First-principles data

We ran r2SCAN meta-GGA on Li2N3 in #200 and found that its net spin moment is 0.26 μB/atom.

We ran DFT (PBE) on quaternary Heusler VMnCoAl in F-43m and found that its net spin moment is 0.00 μB/atom.

We ran PBE+D3 on (C3N3Cl3)(Cl2)2 in #8 and found that its net spin moment is 0.00 μB/atom.

We ran r²SCAN+U+rVV10 on CsFeO2 in Cc and found that its net spin moment is 0.00 μB/atom.

We ran r²SCAN+rVV10 on YBiSe3 in Pnma and found that its net spin moment is 0.00 μB/atom.

When LuScPt2In in #44 is calculated with r2SCAN meta-GGA, the net spin moment is 0.00 μB/atom.

We ran r2SCAN meta-GGA on RbFe2F6 in #74 and found that its net spin moment is 0.00 μB/atom.

When Li2MgGe in #216 is calculated with r2SCAN meta-GGA, the net spin moment is 0.00 μB/atom.

We ran DFT (PBE) on AlBO3 in C2/c and found that its net spin moment is 0.00 μB/atom.

When MnNiGe in F-43m is calculated with DFT (PBEsol), the net spin moment is 1.00 μB/atom.

We ran DFT (PBE) on CdSe2O5 in #15 and found that its net spin moment is 0.00 μB/atom.

We ran r2SCAN meta-GGA on BaLu2ZnO5 in #62 and found that its net spin moment is 0.00 μB/atom.

We ran r2SCAN meta-GGA on Zr4Rh4Si7 in #139 and found that its net spin moment is 0.00 μB/atom.

We ran r2SCAN meta-GGA on Si2N3H in Cmc21 and found that its net spin moment is 0.00 μB/atom.

We ran r2SCAN meta-GGA on KPd2P in P4/nmm and found that its net spin moment is 0.00 μB/atom.

When HgIBr in #36 is calculated with DFT (PBE), the net spin moment is 0.00 μB/atom.